Simulation summary

## ordered SnS1.5Se0.5 (space group P-1), (100) biaxial strain, ε = -0.8%
r2SCAN+D3(BJ)-ATM results
average volume per atom: 24.2 A^3/atom

## Zn3HgSe2STe (space group Pm)
Stillinger-Weber (force field) results
average volume per atom: 24.7 A^3/atom